- NiPd2Be2 (space group I4/mmm, tetragonal): PBE net spin moment 0.0 μB/atom
- AuSbAs (space group P213, cubic): r2SCAN+rVV10 net spin moment 0.0 μB/atom
- TeI (tellurium monoiodide) (space group C2/m, monoclinic): r2SCAN+D4 net spin moment 0.0 μB/atom
- Ca2Pd2Al (space group Immm): r2SCAN net spin moment 0.0 μB/atom